## orthorhombic CsSnF₃ in No. 62, (010) slab, 4.5-Å-thick slab
r²SCAN results
theoretical minimum direct band gap: 4.765 eV

## monoclinic Pb₃S₂Se in No. 11, (010) slab, 12.0-Å-thick slab
WC results
theoretical minimum direct band gap: 1.218 eV

## rhombohedral PbSnPo₂ in No. 166, (112̄0) slab, 9.2-Å-thick slab
BEEF-vdW results
theoretical minimum direct band gap: 0.509 eV